Calculated properties

Compound  System  Functional  Remark  Core-level C 1s binding energy (from the vacuum level of the adsorbate-free surface, calibrated to one measured line) [eV]
hydroxylated monoclinic HfO₂(001) surface (7.6 bridging OH/nm²)  C atom (in C11H24HfN3; bonded to H, 2 C and Hf; one of 5 alike) of reacted HfCp(NMe2)3 (turned into C11H24HfN3 (with H from the slab, on Hf and O)), areal coverage of 0.95 per square nanometer  PBEsol ΔSCF on r2SCAN+rVV10 geometries  its lab check passed, but had no case like this; other products may be lower  290.02
dried non-crystalline SiO₂ with strained, surface-exposed Si and free OH at an areal density of 1.4 nm⁻²  C atom (bonded to 2 H, C and Al; one of 3 alike) of intact adsorbed AlEt3, areal coverage of 0.69 per square nanometer  r2SCAN ΔSCF on r2SCAN+rVV10 geometries  its lab check passed, but had no case like this; one small patch, and a learned potential made the glass; the surface is metastable, as it has a lower form; at best metastable, as a reacted form is lower  288.23
bare (0001) β-Si₃N₄  C atom (bonded to F and 2 C, and to N of the surface) of intact adsorbed hexafluorobutadiene, areal coverage of 0.67 per square nanometer  r2SCAN ΔSCF on r2SCAN+rVV10 geometries  its lab check passed, but had no case like this; the surface is metastable, as it has a lower form; at best metastable, as a reacted form is lower  294.85